Calculated properties

a mean-field microkinetic model on rev-vdW-DF2 (worse than guessing on published processes) predicts that thermal ALD of TiN on N/Ti-terminated TiN(100) from TiCpCl3, then NH3 (doses: 10 Pa for 2 s then 100 Pa for 10 s, with 5 s purges) (remark: this model missed its lab check; the model lacks some of a nitride's states, so a lack of growth may be false; the model has no sink for the precursor's carbon, so any that stays limits growth; no growth of TiN; that may be false, as this functional puts deposition too far uphill) has a net N growth per cycle (100 °C) of 0.00 atoms/nm², a net Ti growth per cycle (100 °C) of 0.00 atoms/nm², a net N growth per cycle (200 °C) of 0.00 atoms/nm², a net Ti growth per cycle (200 °C) of 0.00 atoms/nm², a net N growth per cycle (300 °C) of 0.00 atoms/nm² and a net Ti growth per cycle (300 °C) of 0.00 atoms/nm².